Calculations on Ce2CuLiO2S2 in No. 11 with DFT (PBEsol) yield a ⟨d_NN⟩ (Li site, 6-fold coordination) of 2.504 Å.
With HSE06 hybrid DFT, we obtain for delafossite CuInO2 in R-3m (+1.12% shear strain between [0001] and [11-20]) a nearest-neighbor distance averaged over all atoms of 1.924 Å, a shortest center-to-vertex distance in the O coordination polyhedron of 1.838 Å and a maximum first-shell bond length around oxygen of 1.838 Å.